Compound	Symmetry	Theory	Remark	Result
lautite (CuAsS)	Pnma, no. 62	r2SCAN with spin–orbit coupling	The undoped crystal's own electrons and holes change the coefficient by 10 μV/K or more up to 10¹⁹ per cm³ at 300 K, up to 10²⁰ at 600 K and up to 10²⁰ at 900 K, and the second set's often at heavier doping and lower temperature too. Those values, of which some even have their sign reversed, hang on the overlap, and on giving electrons and holes the same relaxation time. r2SCAN can close a real gap. HSE06 gives these bands a gap of 0.57 eV	undoped conductivity over relaxation time (300 K) 1.5 ×10¹⁸ per Ω m s; undoped conductivity over relaxation time (600 K) 4.4 ×10¹⁸ per Ω m s; undoped conductivity over relaxation time (900 K) 8.8 ×10¹⁸ per Ω m s
orthorhombic GeTe	Pnma, no. 62	r2SCAN with spin–orbit coupling	The undoped crystal's own electrons and holes change the coefficient by 10 μV/K or more up to 10¹⁹ per cm³ at 600 K and up to 10²⁰ at 900 K, and the second set's often at heavier doping and lower temperature too. Those values, of which some even have their sign reversed, hang on the gap, and on giving electrons and holes the same relaxation time. r2SCAN usually makes a gap too narrow. HSE06 gives these bands a gap of 0.48 eV	undoped conductivity over relaxation time (a, 300 K) 0.022 ×10¹⁸ per Ω m s; undoped conductivity over relaxation time (a, 600 K) 0.83 ×10¹⁸ per Ω m s; undoped conductivity over relaxation time (a, 900 K) 3.6 ×10¹⁸ per Ω m s; undoped conductivity over relaxation time (b, 300 K) 0.0083 ×10¹⁸ per Ω m s; undoped conductivity over relaxation time (b, 600 K) 0.34 ×10¹⁸ per Ω m s; undoped conductivity over relaxation time (b, 900 K) 1.5 ×10¹⁸ per Ω m s
RhPSe	P213	HSE06 with spin–orbit coupling	-	undoped conductivity over relaxation time (900 K) 0.00055 ×10¹⁸ per Ω m s
monoclinic Y4C7	P21/c, no. 14	HSE06 with spin–orbit coupling	-	undoped conductivity over relaxation time (best conducting, 300 K) 0.0054 ×10¹⁸ per Ω m s; undoped conductivity over relaxation time (best conducting, 600 K) 0.33 ×10¹⁸ per Ω m s; undoped conductivity over relaxation time (best conducting, 900 K) 1.6 ×10¹⁸ per Ω m s; undoped conductivity over relaxation time (second, 300 K) 0.0033 ×10¹⁸ per Ω m s; undoped conductivity over relaxation time (second, 600 K) 0.22 ×10¹⁸ per Ω m s; undoped conductivity over relaxation time (second, 900 K) 1.1 ×10¹⁸ per Ω m s
tetragonal DyPt3B	P4mm, no. 99	HSE	-	undoped conductivity over relaxation time (a, 300 K) 390 ×10¹⁸ per Ω m s; undoped conductivity over relaxation time (a, 600 K) 400 ×10¹⁸ per Ω m s; undoped conductivity over relaxation time (a, 900 K) 400 ×10¹⁸ per Ω m s; undoped conductivity over relaxation time (c, 300 K) 500 ×10¹⁸ per Ω m s; undoped conductivity over relaxation time (c, 600 K) 500 ×10¹⁸ per Ω m s; undoped conductivity over relaxation time (c, 900 K) 500 ×10¹⁸ per Ω m s
Sr3Ca3As4P2	P-62m	HSE06 with spin–orbit coupling	-	undoped conductivity over relaxation time (300 K) 6e-06 ×10¹⁸ per Ω m s; undoped conductivity over relaxation time (600 K) 0.0096 ×10¹⁸ per Ω m s; undoped conductivity over relaxation time (900 K) 0.15 ×10¹⁸ per Ω m s
hexagonal HgP2	P63/mmc, no. 194	r2SCAN with spin–orbit coupling	The undoped crystal's own electrons and holes change the coefficient by 10 μV/K or more up to 10¹⁹ per cm³ at 600 K and up to 10²⁰ at 900 K, and the second set's often at heavier doping and lower temperature too. Those values, of which some even have their sign reversed, hang on the gap, and on giving electrons and holes the same relaxation time. r2SCAN usually makes a gap too narrow. HSE06 gives these bands a gap of 0.27 eV	undoped conductivity over relaxation time (a, 300 K) 0.0027 ×10¹⁸ per Ω m s; undoped conductivity over relaxation time (a, 600 K) 0.29 ×10¹⁸ per Ω m s; undoped conductivity over relaxation time (a, 900 K) 2.1 ×10¹⁸ per Ω m s; undoped conductivity over relaxation time (c, 300 K) 0.0031 ×10¹⁸ per Ω m s; undoped conductivity over relaxation time (c, 600 K) 0.29 ×10¹⁸ per Ω m s; undoped conductivity over relaxation time (c, 900 K) 1.9 ×10¹⁸ per Ω m s
InS	R3m	r2SCAN with spin–orbit coupling	-	undoped conductivity over relaxation time (900 K) 0.0022 ×10¹⁸ per Ω m s
tetragonal La5GaSe8	I-4, no. 82	HSE06 with spin–orbit coupling	-	undoped conductivity over relaxation time (900 K) 0.00019 ×10¹⁸ per Ω m s
triclinic AuSeO3	P-1, no. 2	r2SCAN with spin–orbit coupling	The undoped crystal's own electrons and holes change the coefficient by 10 μV/K or more up to 10¹⁸ per cm³ at 900 K, and the second set's often at heavier doping and lower temperature too. Those values hang on the gap, and on giving electrons and holes the same relaxation time. r2SCAN usually makes a gap too narrow. HSE06 gives these bands a gap of 2.17 eV	undoped conductivity over relaxation time (600 K) 6.1e-05 ×10¹⁸ per Ω m s; undoped conductivity over relaxation time (900 K) 0.0049 ×10¹⁸ per Ω m s
orthorhombic SrIn	Fdd2, no. 43	r2SCAN with spin–orbit coupling	The undoped crystal's own electrons and holes change the coefficient by 10 μV/K or more up to 10²⁰ per cm³ at 300 K, up to 10²¹ at 600 K and up to 10²¹ at 900 K, and the second set's often at heavier doping and lower temperature too. Those values, of which some even have their sign reversed, hang on the overlap, and on giving electrons and holes the same relaxation time. r2SCAN can close a real gap. HSE06 gives these bands no gap	undoped conductivity over relaxation time (c, 300 K) 9.2 ×10¹⁸ per Ω m s; undoped conductivity over relaxation time (c, 600 K) 14 ×10¹⁸ per Ω m s; undoped conductivity over relaxation time (c, 900 K) 22 ×10¹⁸ per Ω m s
monoclinic ZnC4N2H4I2	P21/m, no. 11	r2SCAN with spin–orbit coupling	-	undoped conductivity over relaxation time (best conducting, 900 K) 0.00016 ×10¹⁸ per Ω m s; undoped conductivity over relaxation time (second, 900 K) 0.00015 ×10¹⁸ per Ω m s; undoped conductivity over relaxation time (third, 900 K) 6.1e-05 ×10¹⁸ per Ω m s
ErBi	Fm-3m	HSE	-	undoped conductivity over relaxation time (300 K) 110 ×10¹⁸ per Ω m s; undoped conductivity over relaxation time (600 K) 110 ×10¹⁸ per Ω m s; undoped conductivity over relaxation time (900 K) 120 ×10¹⁸ per Ω m s
orthorhombic BaMgAs2	Fmm2, no. 42	r2SCAN with spin–orbit coupling	The undoped crystal's own electrons and holes change the coefficient by 10 μV/K or more up to 10²⁰ per cm³ at 300 K, up to 10²¹ at 600 K and up to 10²¹ at 900 K, and the second set's often at heavier doping and lower temperature too. Those values, of which some even have their sign reversed, hang on the gap, and on giving electrons and holes the same relaxation time. r2SCAN usually makes a gap too narrow. HSE06 gives these bands a gap of 0.12 eV	undoped conductivity over relaxation time (c, 300 K) 27 ×10¹⁸ per Ω m s; undoped conductivity over relaxation time (c, 600 K) 56 ×10¹⁸ per Ω m s; undoped conductivity over relaxation time (c, 900 K) 81 ×10¹⁸ per Ω m s
tetragonal BaCaSi	P4/nmm, no. 129	HSE06 with spin–orbit coupling	-	undoped conductivity over relaxation time (300 K) 0.00037 ×10¹⁸ per Ω m s; undoped conductivity over relaxation time (600 K) 0.080 ×10¹⁸ per Ω m s; undoped conductivity over relaxation time (900 K) 0.60 ×10¹⁸ per Ω m s
marcasite-type FeSe2	Pnnm, no. 58	r2SCAN with spin–orbit coupling	The undoped crystal's own electrons and holes change the coefficient by 10 μV/K or more up to 10¹⁸ per cm³ at 600 K and up to 10¹⁹ at 900 K, and the second set's often at heavier doping and lower temperature too. Those values hang on the gap, and on giving electrons and holes the same relaxation time. r2SCAN usually makes a gap too narrow	undoped conductivity over relaxation time (600 K) 0.0055 ×10¹⁸ per Ω m s; undoped conductivity over relaxation time (900 K) 0.14 ×10¹⁸ per Ω m s
trigonal Bi2Ge2Se5	P-3m1, no. 164	HSE06 with spin–orbit coupling	-	undoped conductivity over relaxation time (300 K) 0.00043 ×10¹⁸ per Ω m s; undoped conductivity over relaxation time (600 K) 0.076 ×10¹⁸ per Ω m s; undoped conductivity over relaxation time (900 K) 0.56 ×10¹⁸ per Ω m s
orthorhombic Sr2MgSb2	Cmc21, no. 36	r2SCAN with spin–orbit coupling	The undoped crystal's own electrons and holes change the coefficient by 10 μV/K or more up to 10¹⁸ per cm³ at 900 K, and the second set's often at heavier doping and lower temperature too. Those values hang on the gap, and on giving electrons and holes the same relaxation time. r2SCAN usually makes a gap too narrow. HSE06 gives these bands a gap of 1.17 eV	undoped conductivity over relaxation time (600 K) 0.00019 ×10¹⁸ per Ω m s; undoped conductivity over relaxation time (900 K) 0.010 ×10¹⁸ per Ω m s
orthorhombic La3BiO4Se3	Amm2, no. 38	r2SCAN with spin–orbit coupling	-	undoped conductivity over relaxation time (900 K) 0.00086 ×10¹⁸ per Ω m s
orthorhombic ThReB4	Cmmm, no. 65	HSE06 with spin–orbit coupling	-	undoped conductivity over relaxation time (c, 300 K) 170 ×10¹⁸ per Ω m s; undoped conductivity over relaxation time (c, 600 K) 170 ×10¹⁸ per Ω m s; undoped conductivity over relaxation time (c, 900 K) 170 ×10¹⁸ per Ω m s
orthorhombic La3SbN2	Pmmn, no. 59	r2SCAN with spin–orbit coupling	The undoped crystal's own electrons and holes change the coefficient by 10 μV/K or more up to 10¹⁸ per cm³ at 300 K, up to 10¹⁹ at 600 K and up to 10²⁰ at 900 K, and the second set's often at heavier doping and lower temperature too. Those values hang on the gap, and on giving electrons and holes the same relaxation time. r2SCAN usually makes a gap too narrow. HSE06 gives these bands a gap of 0.25 eV	undoped conductivity over relaxation time (a, 300 K) 0.16 ×10¹⁸ per Ω m s; undoped conductivity over relaxation time (a, 600 K) 1.7 ×10¹⁸ per Ω m s; undoped conductivity over relaxation time (a, 900 K) 4.9 ×10¹⁸ per Ω m s; undoped conductivity over relaxation time (b, 300 K) 0.016 ×10¹⁸ per Ω m s; undoped conductivity over relaxation time (b, 600 K) 0.14 ×10¹⁸ per Ω m s; undoped conductivity over relaxation time (b, 900 K) 0.30 ×10¹⁸ per Ω m s
triclinic CdSnGeAsP	P1, no. 1	r2SCAN with spin–orbit coupling	The undoped crystal's own electrons and holes change the coefficient by 10 μV/K or more up to 10²⁰ per cm³ at 300 K, up to 10²⁰ at 600 K and up to 10²⁰ at 900 K, and the second set's often at heavier doping and lower temperature too. Those values, of which some even have their sign reversed, hang on the overlap, and on giving electrons and holes the same relaxation time. r2SCAN can close a real gap. HSE06 gives these bands a gap of 0.04 eV	undoped conductivity over relaxation time (best conducting, 300 K) 9.7 ×10¹⁸ per Ω m s; undoped conductivity over relaxation time (best conducting, 600 K) 13 ×10¹⁸ per Ω m s; undoped conductivity over relaxation time (best conducting, 900 K) 18 ×10¹⁸ per Ω m s; undoped conductivity over relaxation time (second, 300 K) 6.3 ×10¹⁸ per Ω m s; undoped conductivity over relaxation time (second, 600 K) 9.4 ×10¹⁸ per Ω m s; undoped conductivity over relaxation time (second, 900 K) 14 ×10¹⁸ per Ω m s
trigonal SrCa2Te3	P-3m1, no. 164	r2SCAN with spin–orbit coupling	-	undoped conductivity over relaxation time (a, 900 K) 0.00022 ×10¹⁸ per Ω m s; undoped conductivity over relaxation time (c, 900 K) 0.00022 ×10¹⁸ per Ω m s
monoclinic Ta3SBr7	Cm, no. 8	r2SCAN with spin–orbit coupling	The undoped crystal's own electrons and holes change the coefficient by 10 μV/K or more up to 10¹⁸ per cm³ at 600 K and up to 10¹⁹ at 900 K, and the second set's often at heavier doping and lower temperature too. Those values, of which some even have their sign reversed, hang on the gap, and on giving electrons and holes the same relaxation time. r2SCAN usually makes a gap too narrow. HSE06 gives these bands a gap of 1.58 eV; The holes are so heavy that they may hop rather than move in bands, which the calculation assumes	undoped conductivity over relaxation time (600 K) 0.00067 ×10¹⁸ per Ω m s; undoped conductivity over relaxation time (900 K) 0.021 ×10¹⁸ per Ω m s
trigonal Nb3TeCl7	P-3m1, no. 164	r2SCAN with spin–orbit coupling	The undoped crystal's own electrons and holes change the coefficient by 10 μV/K or more up to 10¹⁸ per cm³ at 600 K and up to 10²⁰ at 900 K, and the second set's often at heavier doping and lower temperature too. Those values, of which some even have their sign reversed, hang on the gap, and on giving electrons and holes the same relaxation time. r2SCAN usually makes a gap too narrow. HSE06 gives these bands a gap of 1.57 eV; The holes are so heavy that they may hop rather than move in bands, which the calculation assumes	undoped conductivity over relaxation time (a, 600 K) 0.0021 ×10¹⁸ per Ω m s; undoped conductivity over relaxation time (a, 900 K) 0.043 ×10¹⁸ per Ω m s; undoped conductivity over relaxation time (c, 600 K) 0.00089 ×10¹⁸ per Ω m s; undoped conductivity over relaxation time (c, 900 K) 0.017 ×10¹⁸ per Ω m s
hexagonal YbCdGe	P-62m, no. 189	r2SCAN with spin–orbit coupling	The undoped crystal's own electrons and holes change the coefficient by 10 μV/K or more up to 10²¹ per cm³ at 300 K, up to 10²¹ at 600 K and up to 10²¹ at 900 K, and the second set's often at heavier doping and lower temperature too. Those values, of which some even have their sign reversed, hang on the overlap, and on giving electrons and holes the same relaxation time. r2SCAN can close a real gap	undoped conductivity over relaxation time (300 K) 17 ×10¹⁸ per Ω m s; undoped conductivity over relaxation time (600 K) 53 ×10¹⁸ per Ω m s; undoped conductivity over relaxation time (900 K) 86 ×10¹⁸ per Ω m s
tetragonal ThSiS	I4/mmm, no. 139	r2SCAN with spin–orbit coupling	The undoped crystal's own electrons and holes change the coefficient by 10 μV/K or more up to 10²¹ per cm³ at 300 K, up to 10²¹ at 600 K and up to 10²¹ at 900 K, and the second set's often at heavier doping and lower temperature too. Those values hang on the overlap, and on giving electrons and holes the same relaxation time. r2SCAN can close a real gap. HSE06 gives these bands no gap	undoped conductivity over relaxation time (a, 300 K) 290 ×10¹⁸ per Ω m s; undoped conductivity over relaxation time (a, 600 K) 310 ×10¹⁸ per Ω m s; undoped conductivity over relaxation time (a, 900 K) 350 ×10¹⁸ per Ω m s; undoped conductivity over relaxation time (c, 300 K) 23 ×10¹⁸ per Ω m s; undoped conductivity over relaxation time (c, 600 K) 23 ×10¹⁸ per Ω m s; undoped conductivity over relaxation time (c, 900 K) 23 ×10¹⁸ per Ω m s
Ag5(PO4)Se	P4/nmm	HSE06 with spin–orbit coupling	-	undoped conductivity over relaxation time (a, 900 K) 0.0021 ×10¹⁸ per Ω m s; undoped conductivity over relaxation time (c, 900 K) 0.0013 ×10¹⁸ per Ω m s
hexagonal LiSmGe	P-62m, no. 189	r2SCAN with spin–orbit coupling	The undoped crystal's own electrons and holes change the coefficient by 10 μV/K or more up to 10²⁰ per cm³ at 300 K, up to 10²⁰ at 600 K and up to 10²¹ at 900 K, and the second set's often at heavier doping and lower temperature too. Those values, of which some even have their sign reversed, hang on the overlap, and on giving electrons and holes the same relaxation time. r2SCAN can close a real gap. In the DFT code and without spin-orbit coupling, HSE06 gives these bands no gap	undoped conductivity over relaxation time (a, 300 K) 2.5 ×10¹⁸ per Ω m s; undoped conductivity over relaxation time (a, 600 K) 4.7 ×10¹⁸ per Ω m s; undoped conductivity over relaxation time (a, 900 K) 6.7 ×10¹⁸ per Ω m s; undoped conductivity over relaxation time (c, 300 K) 14 ×10¹⁸ per Ω m s; undoped conductivity over relaxation time (c, 600 K) 27 ×10¹⁸ per Ω m s; undoped conductivity over relaxation time (c, 900 K) 40 ×10¹⁸ per Ω m s
Bi2Se3	C2/m	r2SCAN with spin–orbit coupling	The undoped crystal's own electrons and holes change the coefficient by 10 μV/K or more up to 10¹⁹ per cm³ at 600 K and up to 10²⁰ at 900 K, and the second set's often at heavier doping and lower temperature too. Those values, of which some even have their sign reversed, hang on the gap, and on giving electrons and holes the same relaxation time. r2SCAN usually makes a gap too narrow. HSE06 gives these bands a gap of 0.57 eV	undoped conductivity over relaxation time (best conducting, 300 K) 0.0018 ×10¹⁸ per Ω m s; undoped conductivity over relaxation time (best conducting, 600 K) 0.23 ×10¹⁸ per Ω m s; undoped conductivity over relaxation time (best conducting, 900 K) 1.4 ×10¹⁸ per Ω m s; undoped conductivity over relaxation time (second, 300 K) 0.0017 ×10¹⁸ per Ω m s; undoped conductivity over relaxation time (second, 600 K) 0.20 ×10¹⁸ per Ω m s; undoped conductivity over relaxation time (second, 900 K) 1.2 ×10¹⁸ per Ω m s
tetragonal YIrSi3	I4mm, no. 107	r2SCAN with spin–orbit coupling	The undoped crystal's own electrons and holes change the coefficient by 10 μV/K or more up to 10²¹ per cm³ at 300 K, up to 10²¹ at 600 K and up to 10²¹ at 900 K, and the second set's often at heavier doping and lower temperature too. Those values hang on the overlap, and on giving electrons and holes the same relaxation time. HSE06 gives these bands no gap	undoped conductivity over relaxation time (300 K) 340 ×10¹⁸ per Ω m s; undoped conductivity over relaxation time (600 K) 340 ×10¹⁸ per Ω m s; undoped conductivity over relaxation time (900 K) 340 ×10¹⁸ per Ω m s
monoclinic Cu2SiS3	Cc	HSE06 with spin–orbit coupling	-	undoped conductivity over relaxation time (900 K) 0.00017 ×10¹⁸ per Ω m s